First-principles data

AlN(10-10) (clean surface), surface Al atom (bonded to 3 N, and to N of the adsorbate; level with the adsorbate-free surface's top heavy atom; one of 2 alike) beside reacted HfCp(NMe2)3 (split into C9H17HfN2 (on Al and N) and C2H6N (on Al)), surface coverage 0.59 nm⁻² by r2SCAN on r2SCAN+rVV10 geometries (remark: other products may be lower) => ground-state q_Bader(Al) 2.39 e, atoms-in-molecules (AIM) charge on Al with the core vacancy present and its charge counted 2.65 e